ordered InSe0.75S0.25 (P3m1, no. 156)
functional: optB86b-vdW
effective mass of electrons: 0.07 m0

titanium chloride (TiCl2) (Fm-3m, no. 225)
functional: GGA-PBEsol
highest spin magnetic moment among all atomic sites: 1.548 Bohr magnetons

Zr-Al compound ZrAl2 (Fd-3m, no. 227)
functional: PET-MAD-S 1.6 (machine-learned potential)
cell volume per atom: 17.4 Å³/atom

CoIrPt2CuAl5 (Pm, no. 6)
functional: SevenNet-0 (machine-learned potential)
K_0: 152 GPa